A gain peak (mostly the O-H stretch of weakly hydrogen-bonded OH bonded to Si; the lower in wavenumber of 2 such) in the infrared difference spectrum (after less before, reacting groups only, field normal to the surface, 20 cm-1 line width) of the step Ta-O-H* + HfCl4 → Ta-O-HfCl3* + HCl (earlier: TaCl5 binds at O-H and loses Cl as HCl, then H2O replaces the grafted group's Cl with OH, releasing HCl (four times)) on α-cristobalite SiO2(101) with 4.9 single silanols per nm² (1.6 nm² cell) was studied in r2SCAN+rVV10 (remark: such values missed their lab check in r2SCAN+rVV10; the product may have lower forms), where its ω_harm equals 3705 cm^-1.